Calculated properties

When the reaction CH3S* → CH3* + S* at a full inhibitor layer of methanethiol (bound by MeSH → CH3S* + ½ H2; 7.8 per nm²) on clean molybdenum (110) surface (1.54 nm² supercell) is calculated with transition-state theory on r²SCAN+rVV10 (remark: this method missed its lab check on layers' densities and losses; the products may lie far above their lowest places), the log10 of the backward rate constant (s⁻¹) at 250 °C is 4.9.
We ran DFT (r2SCAN) on an O atom (bonded to 3 In; 2.73 Å from the defect) at interstitial H (charge -1; as H on metal; nearest metals Zn at 1.6 Å, In at 1.9 Å, In at 2.9 Å, Zn at 3.1 Å and In at 3.5 Å) in indium zinc oxide (amorphous, 5 In per 1 Zn) (remark: such values missed their lab check; a learned potential made the glass; usually not the lowest form at this charge) and found that its ¹⁷O QCC (C_Q) is 3.38 MHz and its asymmetry ηQ of the quadrupole coupling tensor is 0.83.
We ran r²SCAN+rVV10 on one CH4 molecule on free-standing pristine hexagonal bilayer SiO2 and found that its ZPE correction to the energy of the transition state for passing through, relative to the free gas is 0.163 eV.
When a surface Ru atom (bonded to 9 Ru, and to O and Al of the adsorbate; level with the adsorbate-free surface's top heavy atom) beside intact adsorbed AlMe2(OiPr) on adsorbate-free Ru(0001) (θ = 0.99 nm⁻²) is calculated with r²SCAN ΔSCF on r²SCAN+rVV10 geometries (remark: its lab check passed, but had no case like this; at best metastable, as a reacted form is lower), the Fermi-referenced Ru 3d5/2 XPS binding energy calibrated to a single measured peak is 279.85 eV, the Ru 3d5/2 binding energy shift relative to the substrate peak is -0.14 eV, the Ru 3d5/2 CLS in the initial-state approximation, relative to the substrate peak is -0.11 eV and the final-state term of ΔEB(Ru 3d5/2) relative to the substrate peak is -0.03 eV.
When (cyclopentadienyl)tris(dimethylamido)hafnium adsorbed on a full inhibitor layer of iodoethane (bound by EtI → C2H5* + I*; 1.7 per nm²) on amorphous HfO2 film surface with an areal OH density of 6.7/nm² (supercell area 1.19 nm², p_gas = 10 Pa) is calculated with transition-state theory on rev-vdW-DF2//r²SCAN+rVV10 (remark: not checked against measurements; one patch of a glass that a learned potential made; with estimated vibrations), the log10(θ) at adsorption-desorption equilibrium for the intact molecule, 250 °C, reactions ignored is -7.2.
We ran rev-vdW-DF2 on r²SCAN+rVV10 geometries on one Cd atom on a substrate-free 1H-WSe2 single layer with an isolated Se vacancy in the upper atomic plane of Se (remark: the same calculation in r2SCAN+rVV10 missed its lab check) and found that its depth of the deepest binding site below the free-atom energy (positive if bound) is -0.17 eV, its penetration transition-state energy vs. free atom is 5.36 eV, its energy of the lowest-energy site referenced to the adatom on the pristine sheet is 0.33 eV and its saddle-point energy for permeation through the sheet, relative to an adatom on the pristine sheet is 5.52 eV.
We ran ωB97X-D3(BJ) on gaseous Ta((CH3)3CNH)Cl4 and found that its total dipole moment is 4.37 D.
When a substitutional Ir impurity in diamond cubic Si (charge 0, spin 1/2, about C3v symmetry, nucleus: Si with 1 Ir at 2.34 Å and 3 Si at 2.35 Å, 2.34 Å from the atom with the most spin) is calculated with hybrid DFT (HSE06) (remark: the isotropic part lacks core polarization), the isotropic ²⁹Si hyperfine parameter A_iso is -66.0 MHz and the anisotropic HF interaction constant b for ²⁹Si (defined by A∥ = a + 2b) is -21.8 MHz.
We ran r²SCAN on r²SCAN+rVV10 geometries on the reaction Si-C + HF → Si-F + H-C of one molecule with one Si-C bond in amorphous SiBCN containing 8 atomic percent hydrogen (modeled as Si28B24N54C8H10) (for one 1.9 Å Si–C bond selected for low transition-state energy, attacked Si coordinated by 3 N and 1 C, leaving C by 2 B and 2 Si, at 91°, 109° and 118° to the breaking bond) (remark: the same calculation in r2SCAN+rVV10 missed its lab check on reaction energies; the glass is a bond-switching model; this glass's gap and easiest reactions may be those of defects; the molecule splits at another bond first; the attacked bond doesn't fully break) and found that its overall reaction energy from the free gas molecule and guest-free glass to the product (negative if downhill) is 0.08 eV.
We ran r²SCAN ΔSCF on r²SCAN+rVV10 geometries on an F atom (bonded to C; one of 2 alike) of intact adsorbed CF2 on bare NiAl(110) (coverage 1.08 per nm²) (remark: its lab check passed, but had no case like this; at best metastable, as a reacted form is lower) and found that its Fermi-referenced F 1s XPS binding energy calibrated to a single measured peak is 686.80 eV.
We ran binary-encounter-Bethe (BEB) theory on Hartree-Fock orbitals with an ωB97M-V threshold on gaseous NbO (name: niobium monoxide) (remark: not checked against measurements; Hartree-Fock's electronic state may differ from DFT's) and found that its electron-impact total ionization cross section (TICS) at 8 eV is 0.270 Å², its electron-impact total ionization cross section (TICS) at 10 eV is 0.863 Å², its electron-impact total ionization cross section (TICS) at 12 eV is 1.53 Å², its electron-impact total ionization cross section (TICS) at 15 eV is 2.57 Å², its electron-impact total ionization cross section (TICS) at 20 eV is 4.08 Å² and its electron-impact total ionization cross section (TICS) at 30 eV is 5.69 Å².
When H2(ads) on Si-terminated MoSi2(112), tetragonal phase is calculated with rev-vdW-DF2 (remark: this method missed its lab check), the binding energy to the surface (negative if bound) is -0.06 eV.
We ran TASK on r²SCAN geometries on the extrinsic stacking fault on (111) in InSb (space group F-43m) (repeated every 49 Å) (remark: not checked against measurements; a shift away from the gap comes only from the repetition) and found that its theoretical band gap reduction is -0.002 eV, its valence band maximum relative to that of the perfect crystal is 0.009 eV and its conduction band minimum relative to that of the pristine bulk is 0.011 eV.
When an Al–O defect pair (Al_Ga–O_i) in InGaZnO4 (space group #10) (cation-ordered phase, lowest-total-energy configuration at each defect charge) is calculated with hybrid DFT (HSE06) (remark: not checked against measurements), the (+/0) charge transition level above the VBM is 0.80 eV, the pressure coefficient of the (+1/0) charge transition level with respect to the valence band edge is -25 meV/GPa and the linear pressure coefficient of E_CBM − ε(+1/0) is 48 meV/GPa.
We ran LAK on r²SCAN geometries on an O atom (bonded to 4 In; 2.92 Å from the defect) (the higher in coupling of 2 such) at an O vacancy holding two H (charge +2; as one H on metal and a hydroxyl; the missing O was bonded to 3 In; nearest metals In at 1.8 Å, In at 2.2 Å, In at 2.3 Å, In at 3.7 Å and In at 3.7 Å) in indium gallium oxide (amorphous, 3 In per 1 Ga) (remark: such values missed their lab check; a learned potential made the glass) and found that its ¹⁷O QCC (C_Q) is 3.30 MHz.
When a Zn atom (bonded to 4 O; 2.42 Å from the defect) at interstitial H (charge -1; as a hydroxyl; nearest metals Zn at 2.4 Å, Zn at 2.4 Å, Zn at 2.5 Å, In at 2.8 Å and In at 2.9 Å) in amorphous In-Ga-Zn-O (In:Ga:Zn = 3:1:2) is calculated with DFT (r2SCAN) (remark: not checked against measurements; a learned potential made the glass; metals trap two of the electrons, and in HSE06 such forms are almost never as stable as charge +1; without the cell's charged background, about 0.2 eV higher per unit of positive charge; with the core hole its sign may differ), the Zn 1s BE shift (initial state only) vs. mean Zn BE of the defect-free film is -0.24 eV and the initial-state ΔBE(Zn 1s) vs. the same atom without the defect is -0.15 eV.
When EtCOOH adsorbed on bare α-Al2O3(0001) (0.73 intact molecules per nm²) is calculated with r²SCAN+rVV10 (remark: at best metastable, as a reacted form is lower in r2SCAN+rVV10), the adsorbate net charge from Bader analysis is 0.00 e and the E_vac(after adsorption) − E_vac(before adsorption) is -0.85 eV.
When the gas-phase dissociation PtBr3 → PtBr2 + Br is calculated with PBE0-D3(BJ)//ωB97X-D3(BJ) (remark: not checked against measurements), the bond cleavage energy at 0 K is 1.63 eV.
When one He atom in B/P co-doped amorphous silica (3 B and 2 P per 14 Si, Si28B6P4O75 supercell) (static, min.-energy site, 1 cell, d(center–nearest atom) = 3.15 Å in pristine glass, min. contact d(He···O) = 3.16 Å) is calculated with r²SCAN+rVV10 (remark: the glass is a bond-switching model), the Bader charge on He is -0.01 e, the maximum displacement d_max of any glass atom is 0.04 angstrom and the energy cost of deforming the glass is 0.00 eV.
We ran DLPNO-CCSD(T)/CBS//B3LYP-D4 plus ωB97M-V/SMD solvation with no outer waters and a literature proton hydration energy on the dissociation of aqueous [Ge(H2O)4]²⁺ into [Ge(OH)(H2O)3]⁺ and H⁺ (remark: the same calculation in ωB97M-V/SMD missed its lab check; the method's mean absolute error on like measurements is 4.4 log units) and found that its negative base-10 logarithm of the acid dissociation constant at 25 °C is -8.6.
We ran rev-vdW-DF2//r²SCAN+rVV10 on the reaction Mo(C6H6)2 → C12H11Mo* + H* (by C-H scission) at a full inhibitor layer of (dimethylamino)trimethylsilane (bound by SiMe3(NMe2) → SiC5H14N* + ½ H2; 2.0 per nm²), less one molecule per cell, on clean tungsten (110) surface (1.48 nm² supercell) (remark: not checked against measurements; a structure isn't fully relaxed) and found that its transition-state energy referenced to the reactants at infinite separation is -2.92 eV, its ΔE‡ shift of the TS level by the inhibitor (inhibited − uninhibited, best site on each) is 0.27 eV and its energy of the adsorbed products relative to the separated reactants is -3.45 eV.
We ran HSE06 on r²SCAN geometries on a Zn atom (bonded to 5 O at 1.94 to 2.25 Å) in amorphous In-Ga-Zn-O (In:Ga:Zn = 1:3:6) (defect-free, melt-quenched sample 1) (remark: such values missed their lab check; a learned potential made the glass) and found that its ⁶⁷Zn quadrupole coupling C_Q (eQV_zz/h) is -21.2 MHz.
When a free-standing 0.75 nm thick (001) film of TiSi (space group #62) (12 atomic layers thick, each surface Si/Ti-terminated and cut 1.13 Å above the underlying Si/Ti layer, T = 300 K, current in the [010] direction, atomic-sphere projection) is calculated with DFT (r2SCAN) (remark: very sensitive to the Fermi level), the relative contribution of atomic layer 1 from the top (titanium) to the ballistic conductance is 16.7 %, the relative contribution of atomic layer 2 from the top (silicon) to the ballistic conductance is 1.0 %, the relative contribution of atomic layer 3 from the top (silicon) to the ballistic conductance is 1.2 %, the relative contribution of atomic layer 4 from the top (titanium) to the ballistic conductance is 18.0 %, the relative contribution of atomic layer 5 from the top (titanium) to the ballistic conductance is 11.5 % and the relative contribution of atomic layer 6 from the top (silicon) to the ballistic conductance is 1.6 %.
When FeB-type HfSi (space group #62) is calculated with r²SCAN+rVV10//rev-vdW-DF2, the formation energy from the elements is -0.88 eV atom⁻¹. Measurements on it find a formation enthalpy of -142.26 kJ/mol.